Computed values

When HgCuSTe (P3m1) is calculated with PBE+D4, the DOS within ~0.2 eV of E_F is 0.439 states/eV per atom and the mean Fermi velocity ⟨v_F⟩ is 4.600 10⁵ m/s. We ran PBE on YAl2Si2 (P-3m1) (+1.2% uniaxial deformation along [1-100]) and found that its DOS within ~0.2 eV of E_F is 0.320 states/eV per atom, its strain energy is 0.848 meV atom⁻¹ and its σ (uniaxial, tension positive) is 1.159 GPa.